We ran GGA-PBE on CsCaAl<sub>6</sub>Si<sub>2</sub> (P4/mmm) and found that its crystal density is 2.69 g cm⁻³, its E<sub>hull</sub> (compound itself excluded from the hull) is 45 meV per atom, its crystal binding energy relative to isolated atoms is 3.34 eV/atom and its total DOS at the Fermi energy is 0.20 per eV per atom.

When ordered W<sub>0.8</sub>Mo<sub>0.2</sub>C (R-3m) is calculated with r²SCAN, the crystal density is 14.25 g cm⁻³, the E<sub>hull</sub> (compound itself excluded from the hull) is 84 meV per atom, the crystal binding energy relative to isolated atoms is 7.65 eV/atom and the total DOS at the Fermi energy is 0.26 per eV per atom.

We ran r2SCAN+rVV10 on Li2PdF4 (I4/m) and found that its crystal density is 3.76 g cm⁻³, its E<sub>hull</sub> (compound itself excluded from the hull) is 85 meV per atom and its crystal binding energy relative to isolated atoms is 3.96 eV/atom.

When W<sub>12</sub>ZnC<sub>11</sub> (P-6m2) is calculated with r²SCAN, the crystal density is 15.34 g cm⁻³, the E<sub>hull</sub> (compound itself excluded from the hull) is 28 meV per atom, the crystal binding energy relative to isolated atoms is 7.67 eV/atom and the total DOS at the Fermi energy is 0.15 per eV per atom.